Simulation summary

Within r2SCAN+rVV10, Ba6AsP2Cl3 [C2/m] is found to have a first-neighbor distance r(Ba–P) of 3.17 Å, a first-neighbor distance r(Ba–As) of 3.22 Å and a first-neighbor distance r(Ba–Cl) of 3.34 Å.